compound & system & theory & remark & highest temperature of the ALD window, scanned from 50 to 400 °C [°C] \\
\hline
thermal atomic layer deposition of Ru on Ru(0001) using Ru(cod)(CO)$_3$ followed by H$_2$O & doses: 10 Pa for 2 s then 100 Pa for 10 s, with 5 s purges, cod: 1,5-cyclooctadiene & a mean-field microkinetic model on rev-vdW-DF2 (worse than guessing on published processes) & this model missed its lab check; the model has no sink for the precursor's carbon, so any that stays limits growth; no sign that the precursor is stable; rests on which adsorbates are assumed to crowd each other; the precursor may go on decomposing, so the real window may end far lower; the film may be impure & 400 \\